Calculated properties

Crystal & Symmetry & Case & Theory & Remark & Result \\
\hline
NbTa2Mo & Fm-3m & - & WC & - & electronic density of states near the Fermi level (within about 0.2 eV) 1.107 states/eV per atom; mean Fermi velocity ⟨v_F⟩ 5.880 10⁵ m/s \\
PdAuSn & I4mm & on the lattice of AgAuSn & DFT (r2SCAN) & - & electronic density of states near the Fermi level (within about 0.2 eV) 0.383 states/eV per atom; intraband plasma frequency ω_p (isotropic average) 7.106 eV; Drude plasma frequency for light polarized in the basal plane 7.330 eV; ω_p ∥ c 6.635 eV; (ρλ)_avg over directions 9.930 10⁻¹⁶ Ω m²; basal-plane ρλ 9.130 10⁻¹⁶ Ω m² \\
SrAg5 & F-43m & at 2 GPa & DFT (LDA) & doubtful & electronic density of states near the Fermi level (within about 0.2 eV) 0.503 states/eV per atom \\
MgScCu2 & Fm-3m & -1% biaxial strain in the (111) plane & DFT (PBEsol) & - & electronic density of states near the Fermi level (within about 0.2 eV) 0.673 states/eV per atom; mean Fermi velocity ⟨v_F⟩ 4.939 10⁵ m/s; strain energy E_s 1.874 meV atom⁻¹; avg. in-plane stress (+ = tension) -1.925 GPa \\
tetragonal SrMgAgSn2 & No. 119 & - & WC & - & electronic density of states near the Fermi level (within about 0.2 eV) 0.219 states/eV per atom \\
tetragonal CaGeN & No. 129 & +1% uniaxial strain along [001] & mTASK & - & electronic density of states near the Fermi level (within about 0.2 eV) 0.151 states/eV per atom \\
rhombohedral LiRhF6 & No. 148 & - & DFT (r2SCAN) & - & electronic density of states near the Fermi level (within about 0.2 eV) 0.641 states/eV per atom; spin polarisation of the electronic states near the Fermi level -100 %; largest atomic spin magnetic moment 1.079 μ_B \\
Au4CuIn & P3m1 & - & PBEsol+D3(BJ) & - & electronic density of states near the Fermi level (within about 0.2 eV) 0.273 states/eV per atom \\
BaN2 & C2/c & on the lattice of RaN2 & HSEsol & - & electronic density of states near the Fermi level (within about 0.2 eV) 0.406 states/eV per atom \\
rhombohedral SrCa2Zn2Ga2 & No. 166 & - & r²SCAN+SOC & - & electronic density of states near the Fermi level (within about 0.2 eV) 0.347 states/eV per atom \\
cubic Co3NiMn4 & No. 229 & - & HISS & - & electronic density of states near the Fermi level (within about 0.2 eV) 0.615 states/eV per atom; spin polarisation of the electronic states near the Fermi level -64.98 %; largest atomic spin magnetic moment 4.139 μ_B \\
rhombohedral CoPdGe4 & No. 166 & -2% biaxial strain in the (0001) plane & vdW-DF-cx & - & electronic density of states near the Fermi level (within about 0.2 eV) 0.371 states/eV per atom \\